First-principles data

1. Y₂Pt₂In₃ intermetallic (C2/m), (0 0 1) facet, 20.3 Å film: HSE06 (remark: doubtful: it includes the strain energy of another functional's geometry) surface formation energy 1.11 J/m^2